crystal & symmetry & theory & result \\
\hline
Ru₂Zn₂P & P4/mbm, No. 127 & r²SCAN & nearest-neighbour Ru–P distance 2.24 Å; d_NN(Zn–Zn) 2.53 Å \\
Rb₂IBr₃ & P4₂/nmc, No. 137 & r2SCAN + SOC & r2SCAN E_g w/ SOC 1.64 eV \\
Rb3Ac(BO3)2 & P-3m1 & r²SCAN & atomic volume 17.8 A^3/atom \\
Na₄Ce₃HoS₈ & R3̄m, No. 166 & r²SCAN & E above hull 7 meV/atom; ρ_calc 3.99 g/cm^3; total magnetic moment without the Ho 4f contribution 3 μB per formula unit \\